First-principles data

the reaction Ni(EtCp)2(g) + 4 SiH2I2(g) → NiSi2(s) + 2 cyclo[C(CHCH3)CHCHCHCH](g) + 2 SiI4(g) + 5 H2(g) / r2SCAN+rVV10//rev-vdW-DF2 (remark: this method missed its lab check, putting depositions too far uphill) / electronic reaction energy: 0.74 eV / reaction free energy with each gas at 1 bar (200 °C): -1.67 eV / reaction free energy with each gas at 1 bar (300 °C): -2.08 eV / reaction free energy with each gas at 1 bar (400 °C): -2.51 eV
monoclinic HfO2(-111), initially bare, with 0.8 HF per nm² added, recoil ejection of F from the surface, kick along the outward normal to the F atom, which has 2 F-Hf bonds to the surface and lies 0.81 Å below the highest atom, 1.31 nm² cell at 0 K / HSE06 on r2SCAN geometries (remark: not checked against measurements) / frozen-atom removal energy (to take neutral F far away with every atom frozen): 7.27 eV
the aqueous cleavage of the Si-O bond of Si(OH)3-OH by F⁻, 1 further explicit water, etchant at 1 mol/L, associative path / r2SCAN-D4/SMD//B3LYP-D4 (remark: this method missed its lab check; with so few waters the separated reactants lie too high, so the etchant seems too reactive) / Gibbs energy of the reactant complex relative to the separated reactants (25 °C): -22.9 kJ/mol / Gibbs energy of the first transition state relative to the separated reactants (Si-F forms, 25 °C): -1.4 kJ/mol / Gibbs energy of the intermediate relative to the separated reactants (adduct, 25 °C): -14.1 kJ/mol / Gibbs energy of the second transition state relative to the separated reactants (Si-O breaks and H transfer, 25 °C): 33.2 kJ/mol / Gibbs energy of the product complex relative to the separated reactants (25 °C): -11.4 kJ/mol
Si(110), with one H on each top Si atom, then modified (added HF: 3.2 per nm²), recoil ejection of SiH2F from the surface, kick along the outward normal to the group SiH2F as a whole, which has 1 Si-Si bond to the surface and whose Si lies 0.95 Å below the highest atom, 1.25 nm² cell at 0 K, one trajectory after a recoil of 5.3 eV / r2SCAN molecular dynamics / force pulling the SiH2F back (at 11.8 fs): 1.89 eV/Å / force pulling the SiH2F back (at 23.8 fs): 2.06 eV/Å / force pulling the SiH2F back (at 38.8 fs): 1.89 eV/Å / force pulling the SiH2F back (at 55.3 fs): 1.77 eV/Å / force pulling the SiH2F back (at 77.8 fs): 1.42 eV/Å / force pulling the SiH2F back (at 109.3 fs): 0.36 eV/Å
cubic Sc2O3 [Ia-3], Br on O's site, with the pure elements as reservoirs / r2SCAN with HSE06 band edges (remark: not checked against measurements) / formation energy with Fermi level in mid gap: 5.31 eV / most stable charge with Fermi level in mid gap: 1 e
w-AlN, complex formed by aluminum-site lithium and aluminum-site titanium, charge 0, spin 1/2, about Cs symmetry, nucleus: Al with 4 N at 1.87 to 1.90 Å, 1.89 Å from the atom with the most spin / HSE06 (remark: the isotropic part lacks core polarization) / principal ²⁷Al hyperfine value (smallest in size): -24.9 MHz / principal ²⁷Al hyperfine value (middle in size): -28.0 MHz / principal ²⁷Al hyperfine value (largest in size): -28.8 MHz
rock-salt MgO, complex formed by magnesium-site gallium and magnesium-site gallium, charge +1, spin 1/2, about C2v symmetry, nucleus: O with 1 Ga at 2.03 Å and 5 Mg at 2.12 to 2.20 Å, 3.67 Å from the atom with the most spin, mean of 2 alike / DD-PBE0 on HSE06 geometries (remark: this charge is never the stable one) / isotropic ¹⁷O hyperfine coupling a: -7.86 MHz / axial ¹⁷O hyperfine coupling b (A∥ = a + 2b): -0.36 MHz / quadrupole coupling eQVzz/h of ¹⁷O: -2.51 MHz / net spin on the atom (in its Voronoi cell): 0.002 electrons
indium gallium oxide (amorphous, 1 In per 2 Ga), O atom (bonded to 1 In and 2 Ga at 1.89 to 2.02 Å), defect-free, quenched sample 7 / LAK on r2SCAN geometries (remark: such values missed their lab check; a learned potential made the glass) / quadrupole coupling C_Q of ¹⁷O: 4.01 MHz
pristine (010) face of beta-Ga2O3, band of the rock of CH3 bonded to Si (mixed with the antisymmetric Si-C stretch of CH3 bonded to Si; the 2nd highest in wavenumber of 3 such; 2 modes per cell) at the reacting site after the step SiMe3(NMe2) → SiMe3* + NMe2*, 1.4 nm² cell / rev-vdW-DF2 (remark: such values missed their lab check in r2SCAN+rVV10; the product may have lower forms) / harmonic wavenumber (intensity-weighted mean): 736 cm-1
Al2O3/Si(001) interface, Al atom (bonded to 3 O at 1.73 to 1.84 Å and 1 Al at 2.46 Å; 1.6 Å from the defect's centre; 7.2 Å into the amorphous Al2O3 from the other interface) at an O vacancy (charge 0; 6.7 Å into the amorphous Al2O3 from the interface) in a stack / HSE06 ΔSCF (remark: atoms' shifts narrowly missed their lab check; one small model of the interface; includes a wider rearrangement of the stack; the frozen core made Al's shifts 12% off in test molecules) / core-level Al 2p binding-energy shift (relative to the same atom without the defect): -1.36 eV
Ru [P63/mmc, #194], randomly placed Ga atoms on Ru sites, 3.1 per 100 lattice sites / PBEsol / shortest distance from Ga to the nearest Ga: 2.71 Å / shortest distance from Ga to the nearest Ru: 2.62 Å / shortest distance from Ru to the nearest Ru: 2.57 Å
monoclinic (P21/c) HfO2 with Sn on 6.25% of the cation sites, clamped to the polar phase's (111) plane at +2% biaxial strain, in its own lowest orientation, one quasi-random Hf30Sn2O64 cell / HSE06 on r2SCAN+rVV10 geometries (remark: not checked against measurements) / energy relative to the polar Pca21 film: 4.9 meV per formula unit
OH-terminated amorphous InGaZnO4 (6.9 OH nm⁻²), band of the Ga-O stretch of OH bonded to Ga and Mo (one mode per cell) at the reacting site before the step O-H* + O-MoO2Cl* → (O)2MoO2* + HCl (earlier: MoO2Cl2 binds at O-H and loses Cl as HCl), 1.2 nm² cell / r2SCAN+rVV10 (remark: one small patch, and a learned potential made the glass) / mean length of the stretching bonds: 1.856 Å / Cartesian force constant between the bond's two atoms (along the bond): 13.0 eV/Å²
rhombohedral LaAlO3, indium interstitial defect, in the lowest form on its migration path / PBEsol (remark: rough, as the host's stress is far from linear; depends on the cell's size; a rival form or path lies close; not checked against measurements) / relaxation volume (charge +1, Fermi level at the valence band top): 31.2 Å³ / relaxation volume (charge +1, Fermi level at the conduction band bottom): 30.0 Å³
gas-phase reaction Zr(OH)2Cl2 + H2O → Zr(OH)3Cl + HCl / r2SCAN-D4//ωB97X-D3(BJ) (remark: the same calculation in ωB97M-V missed its lab check on transition metals' reaction enthalpies) / reaction enthalpy at 298 K: 32.5 kJ/mol
α-cristobalite SiO2(101) with 2.4 OSiMe3 and 2.4 OH per nm², F atom (bonded to Si of the surface) of reacted SF4 (split into CH3F3S (with CH3 from the slab, with no bond to the surface) and F (on Si)), coverage 0.61 per nm² / HSE06 ΔSCF on r2SCAN+rVV10 geometries (remark: not checked against measurements; one of several forms of this termination; other products may be lower) / core-level F 1s binding-energy shift (relative to F bonded to S in gaseous SF4, a mean over 4 such atoms): -2.92 eV
Si40C44H60 model of a-SiC:H at 42 at% H, reaction Si-CH3 + CH3OH → Si-OCH3 + CH4 of one molecule with one Si-CH3 bond, at one 1.88 Å bond picked as typical, with the attacked Si bonded to 4 C, and the leaving C to 3 H and 1 Si at angles of 106°, 108° and 120° to the bond / transition-state theory on r2SCAN+rVV10 (remark: not checked against measurements; the glass is a bond-switching model; no tunnelling or back reaction) / log10 of the prefactor in s⁻¹ (including the zero-point term, 25 °C): 15.4 / log10 of the rate constant in s⁻¹ (once the molecule is beside the bond, 400 °C): -0.3 / log10 of the rate per bond in s⁻¹ (in equilibrium with the gas at 1 bar, 400 °C): -13.3 / log10 of the prefactor in s⁻¹ (including the zero-point term, 400 °C): 14.2 / log10 of the rate constant in s⁻¹ (once the molecule is beside the bond, 900 °C): 5.5 / log10 of the rate per bond in s⁻¹ (in equilibrium with the gas at 1 bar, 900 °C): -5.9
ordered Hf0.5Zr0.5O2 [Pc, #7], complex formed by zirconium-site lanthanum and hafnium-site strontium, an ordered alloy, in its lowest form at each charge / HSE06 (remark: the supercell may bias an open shell's anisotropy; not checked against measurements) / change in formation energy at a hydrostatic volume change of -1.5% (charge 0): 578 meV / change in formation energy at a hydrostatic volume change of +1.5% (charge 0): -564 meV / change in formation energy at -2% biaxial strain in the (001) plane (charge 0): 924 meV / change in formation energy at +2% biaxial strain in the (001) plane (charge 0): -918 meV / change in formation energy at -1% strain under uniaxial stress along [100] (charge 0): 61 meV / change in formation energy at +1% strain under uniaxial stress along [100] (charge 0): -68 meV
gaseous InMe2(nBu), name: butyldimethylindium / binary-encounter-Bethe (BEB) theory on G0W0 levels//ωB97X-D3(BJ) (remark: not checked against measurements) / total electron-impact ionization cross section at 10 eV: 0.357 Å² / total electron-impact ionization cross section at 12 eV: 1.09 Å² / total electron-impact ionization cross section at 15 eV: 3.64 Å² / total electron-impact ionization cross section at 20 eV: 8.94 Å² / total electron-impact ionization cross section at 30 eV: 16.4 Å² / total electron-impact ionization cross section at 50 eV: 22.3 Å²
second transition state in the aqueous cleavage of the Si-O bond of Si(OSiH3)(OH)F-OSiH3 (a cluster model of SiO2) by F⁻ with NH4⁺, 3 further explicit waters, etchant at 1 mol/L, its parts already together, associative path; at this point: 2 H transfers / ωB97M-V/SMD//B3LYP-D4 / Si-O Wiberg bond order (bond to the leaving group): 0.41 / intrinsic atomic orbital charge on the central Si: 1.96 e / intrinsic atomic orbital charge on the leaving O: -0.89 e
gas-phase TS for protolytic formation of W(NH2)4F2 from W(NH2)3F3 and NH3 with release of HF, singlet path / ωB97X-D3(BJ) / W-F distance (breaking bond): 2.51 Å / W-F Mayer bond order (breaking bond): 0.30 / H-N distance (breaking bond): 1.30 Å / H-N Mayer bond order (breaking bond): 0.45 / W-N distance (forming bond): 2.12 Å / W-N Mayer bond order (forming bond): 0.79
zinc-blende GaAs [F-43m, #216], complex formed by an arsenic-site vacancy and a hydrogen interstitial defect, net spin 1 μB at charge -1 and 0 μB at charge -2 / DD-r2SCAN (remark: one charge is never the lowest (negative U); the same atoms are lower as another defect; one vibration describes it poorly; such values missed their lab check) / effective phonon energy (charge -1, along the -1/-2 configuration coordinate): 10 meV / Huang Rhys factor (charge -2, from the geometry of charge -1): 61 / effective phonon energy (charge -2, along the -1/-2 configuration coordinate): 12 meV
reaction Co(tmeda)Cl2* → Co(tmeda)Cl* + Cl* on Co/Si-terminated CoSi(100) precovered with 3.8 I per nm², 1.56 nm² cell, tmeda: tetramethylethylenediamine / RPBE//rev-vdW-DF2 (remark: the search may have missed a lower arrangement of the layer) / activation barrier from the adsorbed reactant: 0.58 eV
individual sodium adatom on the surface of monolayer 1T-PtS2 / r2SCAN+rVV10 (remark: may depend on the cell and k-mesh) / distance to the nearest S atom (at its lowest site): 2.79 Å / height above the clean surface's outermost atom (at its lowest site): 1.94 Å / Bader charge (at its lowest site): 0.89 e / magnitude of its Hirshfeld spin moment (at its lowest site): 0.01 μB